DFT results

With r²SCAN+rVV10, we obtain for orthorhombic Ca2ZnBiSb (space group Cmc2_1) a mean Ca Bader volume of 15.3 Å^3, a mean Zn Bader volume of 18.9 Å^3, a mean Bi Bader volume of 49.5 Å^3 and a mean Sb Bader volume of 42.4 Å^3. With DFT-r2SCAN, we obtain for monoclinic Ti2CoRhSb2 (space group Pm) a mean Ti Bader volume of 10.9 Å^3, a mean Co Bader volume of 15.8 Å^3, a mean Rh Bader volume of 21.1 Å^3 and a mean Sb Bader volume of 24.2 Å^3. Calculations on tetragonal ScPaGe2O8 (space group I-4m2) with DFT-r2SCAN yield a mean Sc Bader volume of 8.5 Å^3, a mean Pa Bader volume of 14.4 Å^3, a mean Ge Bader volume of 7.9 Å^3 and a mean O Bader volume of 13.8 Å^3. Calculations on monoclinic K3LiPa2Se6 (space group C2/m) with r²SCAN+rVV10 yield a mean K Bader volume of 21.4 Å^3, a mean Li Bader volume of 4.5 Å^3, a mean Pa Bader volume of 21.6 Å^3 and a mean Se Bader volume of 39.7 Å^3. Calculations on hexagonal Zr6PdGe2 (space group P-62m) with DFT-r2SCAN yield a mean Zr Bader volume of 17.7 Å^3, a mean Pd Bader volume of 25.2 Å^3 and a mean Ge Bader volume of 25.8 Å^3. Calculations on cubic CsYbBr3 (space group Pm-3m) with r²SCAN+rVV10 yield a mean Cs Bader volume of 41.5 Å^3, a mean Yb Bader volume of 16.3 Å^3 and a mean Br Bader volume of 40.8 Å^3. With DFT-r2SCAN, we obtain for YScNi2B2C2 (space group P4mm) a mean Y Bader volume of 12.6 Å^3, a mean Sc Bader volume of 10.0 Å^3, a mean Ni Bader volume of 11.8 Å^3, a mean B Bader volume of 6.4 Å^3 and a mean C Bader volume of 15.9 Å^3. With r²SCAN+U, we obtain for orthorhombic TlUWO6 (space group Imma) a mean Tl Bader volume of 36.2 Å^3, a mean U Bader volume of 15.5 Å^3, a mean W Bader volume of 8.5 Å^3 and a mean O Bader volume of 15.7 Å^3.